First-principles data

Compound	System	Method	Largest C–Ru–H bond angle [deg]
gaseous RuH(CO)3⁺	singlet, cation of: tricarbonylhydridoruthenium	ωB97X-D3(BJ)	86
gaseous RuH(CO)4⁻	singlet, anion of: tetracarbonylhydridoruthenium	ωB97X-D3(BJ)	180